film of Ba3Be on a-HfO2 by DFT-r2SCAN (remark: a learned potential made the glass) -> electrode work function (WF) after interface cleavage 2.33 eV
Ir3Tc on amorphous ZrO2 by DFT-r2SCAN (remark: a learned potential made the glass) -> electrode work function (WF) after interface cleavage 4.91 eV, unrelaxed W_sep 2.04 J/m2
film of Hf3Pd on a-ZrO2 by DFT-r2SCAN (remark: a learned potential made the glass) -> electrode work function (WF) after interface cleavage 3.61 eV, unrelaxed W_sep 4.16 J/m2
film of MoZr on a-Al2O3 by DFT-r2SCAN (remark: a learned potential made the glass) -> electrode work function (WF) after interface cleavage 3.39 eV, unrelaxed W_sep 3.11 J/m2